DFT results

Calculations on amorphous Ge45As8Se28S19 with r²SCAN+rVV10 (remark: a learned potential made the glass) yield a volumetric mass density of 4.357 g/cm3, an elastic modulus of 31.5 GPa, a ⟨CN⟩ of 2.96, an average distance between bonded atoms of 2.414 Å and a formation energy per atom (E_form) of -0.129 eV/atom.

Calculations on glassy 71SiO2–18.1Al2O3–11La2O3 (mol%) with a learned potential yield a volumetric mass density of 3.122 g/cm3, a number density of atoms of 69.59 atoms/nm³ and a ⟨CN_cation⟩ of 4.552.

With r2SCAN, we obtain for a-Co76B13W11 (remark: a learned potential made the glass) a volumetric mass density of 10.31 g/cm3, a ⟨CN⟩ of 12.3, an average distance between bonded atoms of 2.481 Å and a formation energy per atom (E_form) of 0.120 eV/atom.

With r²SCAN+rVV10, we obtain for glassy Hf0.56Si0.27Al0.17O1.748N0.112 (remark: a learned potential made the glass) a volumetric mass density of 6.670 g/cm3, an elastic modulus of 133 GPa, a ⟨CN_cation⟩ of 5.40, an average distance between bonded atoms of 1.971 Å and a formation energy per atom (E_form) of -3.28 eV/atom.

Calculations on a-Fe57Si17B14Ni12 with r2SCAN (remark: a learned potential made the glass) yield a volumetric mass density of 6.951 g/cm3, a ⟨CN⟩ of 11.9, an average distance between bonded atoms of 2.476 Å and a formation energy per atom (E_form) of -0.0810 eV/atom.

With r²SCAN+rVV10, we obtain for glassy 69.1In2O3-12.7Ga2O3-18.2ZnO (mol%) (remark: a learned potential made the glass) a volumetric mass density of 6.603 g/cm3, an elastic modulus of 108 GPa, a ⟨CN_cation⟩ of 5.37, an average distance between bonded atoms of 2.115 Å and a formation energy per atom (E_form) of -1.79 eV/atom.

Calculations on glassy Si0.9Y0.1O0.818N0.755 with r²SCAN+rVV10 (remark: a learned potential made the glass) yield a volumetric mass density of 2.974 g/cm3, an elastic modulus of 143 GPa, a ⟨CN_cation⟩ of 4.21, an average distance between bonded atoms of 1.788 Å and a formation energy per atom (E_form) of -2.05 eV/atom.

Calculations on glassy 43.9Al2O3–31.6Ta2O5–24.6SiO2 (mol%) with a learned potential yield a volumetric mass density of 4.694 g/cm3, a number density of atoms of 72.99 atoms/nm³ and a ⟨CN_cation⟩ of 4.715.

Calculations on glassy 70.6ZnO–22.5SnO2–7Ga2O3 (mol%) with r²SCAN+rVV10 (remark: a learned potential made the glass) yield a volumetric mass density of 5.849 g/cm3, an elastic modulus of 110 GPa, a ⟨CN_cation⟩ of 4.65, an average distance between bonded atoms of 2.001 Å and a formation energy per atom (E_form) of -1.68 eV/atom.

Calculations on amorphous Co82B13Fe5 with r2SCAN (remark: a learned potential made the glass) yield a volumetric mass density of 8.511 g/cm3, a ⟨CN⟩ of 12.4, an average distance between bonded atoms of 2.443 Å and a formation energy per atom (E_form) of 0.0633 eV/atom.

With r²SCAN+rVV10, we obtain for glassy 44.9Al2O3–34.8HfO2–20.3MgO (mol%) (remark: a learned potential made the glass) a volumetric mass density of 5.061 g/cm3, an elastic modulus of 145 GPa, a ⟨CN_cation⟩ of 5.07, an average distance between bonded atoms of 1.933 Å and a formation energy per atom (E_form) of -3.32 eV/atom.

With r²SCAN+rVV10, we obtain for glassy Ge27As23Se44S6 (remark: a learned potential made the glass) a volumetric mass density of 4.301 g/cm3, an elastic modulus of 21.7 GPa, a ⟨CN⟩ of 2.76, an average distance between bonded atoms of 2.406 Å and a formation energy per atom (E_form) of -0.117 eV/atom.

With r²SCAN+rVV10, we obtain for glassy 78ZrO2–22Ta2O5 (mol%) (remark: a learned potential made the glass) a volumetric mass density of 6.533 g/cm3, an elastic modulus of 119 GPa, a ⟨CN_cation⟩ of 6.35, an average distance between bonded atoms of 2.083 Å and a formation energy per atom (E_form) of -3.42 eV/atom.

With r²SCAN+rVV10, we obtain for amorphous Si71Sr19La10 oxide (remark: a learned potential made the glass) a volumetric mass density of 3.281 g/cm3, an elastic modulus of 63.3 GPa, a ⟨CN_cation⟩ of 4.84, an average distance between bonded atoms of 2.014 Å and a formation energy per atom (E_form) of -3.14 eV/atom.

Calculations on amorphous Si60La40 oxide with r²SCAN+rVV10 (remark: a learned potential made the glass) yield a volumetric mass density of 4.252 g/cm3, an elastic modulus of 69.8 GPa, a ⟨CN_cation⟩ of 5.35, an average distance between bonded atoms of 2.123 Å and a formation energy per atom (E_form) of -3.32 eV/atom.

Calculations on glassy 81HfO2-19SiO2 (mol%) with r²SCAN+rVV10 (remark: a learned potential made the glass) yield a volumetric mass density of 8.172 g/cm3, an elastic modulus of 139 GPa, a ⟨CN_cation⟩ of 5.89, an average distance between bonded atoms of 2.042 Å and a formation energy per atom (E_form) of -3.57 eV/atom.

Calculations on glassy Al0.66Mg0.29B0.05O1.199N0.104 with r²SCAN+rVV10 (remark: a learned potential made the glass) yield a volumetric mass density of 2.988 g/cm3, an elastic modulus of 135 GPa, a ⟨CN_cation⟩ of 4.39, an average distance between bonded atoms of 1.860 Å and a formation energy per atom (E_form) of -2.95 eV/atom.

With r²SCAN+rVV10, we obtain for silicon barium aluminum oxynitride glass (Ba/(Si+Ba+Al) = 0.09, Al/(Si+Ba+Al) = 0.05, N/(N+O) = 0.65) (remark: a learned potential made the glass) a volumetric mass density of 3.212 g/cm3, an elastic modulus of 157 GPa, a ⟨CN_cation⟩ of 4.38, an average distance between bonded atoms of 1.921 Å and a formation energy per atom (E_form) of -1.71 eV/atom.

With r²SCAN+rVV10, we obtain for glassy As46Ge14S40 (remark: a learned potential made the glass) a volumetric mass density of 3.630 g/cm3, an elastic modulus of 22.0 GPa, a ⟨CN⟩ of 2.75, an average distance between bonded atoms of 2.355 Å and a formation energy per atom (E_form) of -0.0699 eV/atom.

With r²SCAN+rVV10, we obtain for glassy As46Ge24S30 (remark: a learned potential made the glass) a volumetric mass density of 4.017 g/cm3, an elastic modulus of 30.6 GPa, a ⟨CN⟩ of 2.93, an average distance between bonded atoms of 2.392 Å and a formation energy per atom (E_form) of -0.0532 eV/atom.

Calculations on amorphous Hf47Ti29Lu24 oxide with r²SCAN+rVV10 (remark: a learned potential made the glass) yield a volumetric mass density of 7.994 g/cm3, an elastic modulus of 133 GPa, a ⟨CN_cation⟩ of 6.22, an average distance between bonded atoms of 2.099 Å and a formation energy per atom (E_form) of -3.63 eV/atom.

With r²SCAN+rVV10, we obtain for amorphous Si53Al47 oxynitride with 44% N (remark: a learned potential made the glass) a volumetric mass density of 2.930 g/cm3, an elastic modulus of 173 GPa, a ⟨CN_cation⟩ of 4.17, an average distance between bonded atoms of 1.765 Å and a formation energy per atom (E_form) of -2.18 eV/atom.

With r²SCAN+rVV10, we obtain for glassy 56.5GeO2–30.5SiO2–13B2O3 (mol%) (remark: a learned potential made the glass) a volumetric mass density of 2.986 g/cm3, an elastic modulus of 42.6 GPa, a ⟨CN_cation⟩ of 3.77, an average distance between bonded atoms of 1.644 Å and a formation energy per atom (E_form) of -2.22 eV/atom.

With r²SCAN+rVV10, we obtain for glassy 19.2Al2O3–38.5SiO2–33.3MgO–9P2O5 (mol%) (remark: a learned potential made the glass) a volumetric mass density of 2.766 g/cm3, an elastic modulus of 92.3 GPa, a ⟨CN_cation⟩ of 4.40, an average distance between bonded atoms of 1.789 Å and a formation energy per atom (E_form) of -2.97 eV/atom.